Computed values

crystal & space group & theory & elastic stiffness c44 [GPa] \\
\hline
LaB$_5$C & P4mm & MACE-MPA-0 (machine-learned potential) & 79.06 \\
Hg$_3$CdI$_8$ & P$\bar{4}$2m & PET-OMat-S+D3(BJ) (machine-learned potential) & 7.58 \\